Computed values

compound; space group; functional; result
monoclinic Ba3Au4Sb2; C2/m; r2SCAN+rVV10; "average QTAIM charge of Ba 1.36 e; average QTAIM charge of Au -0.74 e; average QTAIM charge of Sb -0.57 e"
MnNi8Al2; C2/m; r2SCAN; "ωp 4.46 eV; vF,rms 3.68 ×10⁵ m/s; ρ·λ 11.6 ×10⁻¹⁶ Ω m²; minimum plasma energy ħω_p 4.24 eV; largest principal plasma frequency 4.71 eV; resistivity–mean free path product along the best axis 10.1 ×10⁻¹⁶ Ω m²"
tetragonal LaYAg2Sb4; P4mm; r2SCAN+rVV10; "elastic constant C11 125 GPa; elastic constant C12 59.7 GPa; elastic constant C13 50.3 GPa; elastic constant C33 86.5 GPa; elastic constant C44 36.2 GPa; elastic constant C66 53.6 GPa"
orthorhombic Ta3FeRu2; Cmmm; r2SCAN; "worst-axis resistivity scaling figure of merit ρ0 × λ 23.7 ×10⁻¹⁶ Ω m²; spin polarisation of the current 12 %"
usovite-type Ba2CaCoFe2F14; -; r2SCAN+U; "n-type DOS effective mass 27 mₑ; effective density of states for electrons at T = 300 K 3.6e+21 cm⁻³; energy distance to the next-lowest conduction band with the same spin orientation 0.00 eV; spin splitting between the conduction band edges 1.82 eV; hole DOS effective mass 23 mₑ; effective density of states in the valence band at 300 K 2.7e+21 cm⁻³"
triclinic C8H21NO4S; P-1; r2SCAN+rVV10; CBM effective mass 1.40 mₑ
monoclinic PaVO4F; C2/m; r2SCAN; "closest V–O contact distance 1.70 Å; closest Pa–O contact distance 2.17 Å; closest Pa–F contact distance 2.27 Å"
orthorhombic ordered Hf0.5Zr0.5Pd; Pmc21; r2SCAN; "imaginary part of the dielectric constant due to interband transitions at 3 eV 9.3; imaginary part of the dielectric constant due to interband transitions at 5 eV 9.9"
monoclinic Li2MgIrO4; P2/m; r2SCAN; "closest Ir–O contact distance 2.02 Å; closest Li–O contact distance 2.06 Å; closest Mg–O contact distance 2.06 Å"
BaMg2Al2; I4/mmm; r2SCAN; "volume-specific absorption cross-section σ_abs/V of a small sphere in H₂O (400–700 nm) 18 μm²/μm³; volume-specific absorption cross-section σ_abs/V of a small sphere in H₂O (700–1350 nm) 6.7 μm²/μm³"
orthorhombic Mg2Pd2In; Immm; r2SCAN; "volume-specific absorption cross-section σ_abs/V of a small sphere in H₂O (400–700 nm) 23 μm²/μm³; volume-specific absorption cross-section σ_abs/V of a small sphere in H₂O (700–1350 nm) 5.2 μm²/μm³"
monoclinic FrTiCl3; C2/m; r2SCAN+U+rVV10; elastic constant C46 0.0 GPa